r²SCAN+rVV10 gives a neutral Co-on-Si antisite in HfCoSi (Pnma) (24-atom cell, from the pure elements) (remark: doubtful: it includes the strain energy of another functional's geometry) a formation energy of 2.58 eV. GGA-PBEsol gives a neutral missing Si atom in tetragonal BaAlSiF (#129) (32-atom supercell, referenced to the pure elements) (remark: doubtful) a formation energy of 1.28 eV. r²SCAN gives a neutral native In interstitial in tetragonal InGa₅Al₂N₈ (#111) (32-atom supercell, referenced to the pure elements) a formation energy of 10.26 eV. rSCAN predicts that a neutral B interstitial in rhombohedral TiTaCN (#160) (28-atom supercell, referenced to the pure elements) (remark: doubtful: it includes the strain energy of another functional's geometry) has a formation energy of 3.76 eV. GGA-PBEsol gives a neutral Mn vacancy in MnCo3Se4 (P-43m) (32-atom cell, from the pure elements) a formation energy of 1.59 eV. r²SCAN+D3(BJ)-ATM predicts that a neutral Te vacancy (site 1 of 6) in Cd4HgZnTe6 (Cm) (36-atom cell, from the pure elements) has a formation energy of 2.84 eV. r²SCAN predicts that a neutral Ca antisite on the Ga site in hexagonal Ca₂Cu₃Ga (#194) (36-atom supercell, referenced to the pure elements) has a formation energy of 2.90 eV. HSE gives a neutral missing Ga atom (5-fold site) in hexagonal SrRh₄Ga₆ (#187) (33-atom supercell, referenced to the pure elements) (remark: doubtful: it includes the strain energy of another functional's geometry) a formation energy of 2.43 eV. optB88-vdW gives a neutral Ta vacancy in a sheet of TaNbAgS4 (28-atom cell, from the pure elements) (remark: doubtful: it includes the strain energy of another functional's geometry) a formation energy of 4.75 eV. GGA-PBEsol predicts that a neutral missing Pt atom (8-fold site) in tetragonal Pt₃NiAl₄ (#123) (32-atom supercell, referenced to the pure elements) has a formation energy of 1.39 eV. vdW-DF2 gives a neutral missing Mg atom in tetragonal Ca₃MgAg₂ (#123) (24-atom supercell, referenced to the pure elements) (remark: doubtful: it includes the strain energy of another functional's geometry) a formation energy of 0.60 eV. SevenNet-0 (machine-learned potential) predicts that a neutral missing Sr atom in tetragonal Sr₂AlBiO₆ (#87) (30-atom supercell, referenced to the pure elements) has a formation energy of 7.92 eV. r²SCAN gives a neutral missing N atom (site 2 of 6) in triclinic Hf₃Zr₄CN₆ (#1) (28-atom supercell, referenced to the pure elements) a formation energy of 3.41 eV. HSE gives a neutral missing Hf atom in tetragonal HfZr₄Ag (#123) (24-atom supercell, referenced to the pure elements) (remark: doubtful: it includes the strain energy of another functional's geometry) a formation energy of 2.37 eV. DFT-LDA predicts that a neutral Cu interstitial in TiMoSeTe3 (P-1) (24-atom cell, from the pure elements) (remark: doubtful: it includes the strain energy of another functional's geometry) has a formation energy of 0.07 eV. GGA-PBEsol gives a neutral C interstitial in triclinic Sc₂Hf₂N₃ (#2) (28-atom supercell, referenced to the pure elements) a formation energy of -1.69 eV. vdW-DF3-opt2 predicts that a neutral Ca antisite on the Pd site in tetragonal Ca₂PdIn (#123) (32-atom supercell, referenced to the pure elements) (remark: doubtful: it includes the strain energy of another functional's geometry) has a formation energy of 1.90 eV. DFT-LDA predicts that a neutral missing Te atom (site 1 of 4) in triclinic Ga₈Te₄Se₃S (#1) (32-atom supercell, referenced to the pure elements) (remark: doubtful: it includes the strain energy of another functional's geometry) has a formation energy of 2.59 eV. r²SCAN+D4 gives a neutral missing As atom (next to 6 Ca and 3 Cu) in trigonal CaCuAs (#157) (27-atom supercell, referenced to the pure elements) a formation energy of 3.93 eV. PET-MAD-S 1.6 (machine-learned potential) predicts that a neutral missing Al atom in orthorhombic Ga₃AlP₂Sb₂ (#35) (32-atom supercell, referenced to the pure elements) has a formation energy of 2.52 eV. DFT-LDA gives a neutral Ti antisite on the Ni site in tetragonal TiNiAl₂ (#123) (32-atom supercell, referenced to the pure elements) (remark: doubtful: it includes the strain energy of another functional's geometry) a formation energy of 1.85 eV. GGA-PBEsol gives a neutral Sr antisite on the Ba site in cubic Ba₆Sr₂Pd (#225) (36-atom supercell, referenced to the pure elements) a formation energy of -0.04 eV. DFT-LDA gives a neutral missing Ga atom in tetragonal Ca₂InGaN₂ (#99) (24-atom supercell, referenced to the pure elements) (remark: doubtful: it includes the strain energy of another functional's geometry) a formation energy of 2.87 eV. DFT-LDA predicts that a neutral As interstitial in InGa6AsSb6 (P1) (42-atom cell, from the pure elements) (remark: doubtful: it includes the strain energy of another functional's geometry) has a formation energy of 1.70 eV.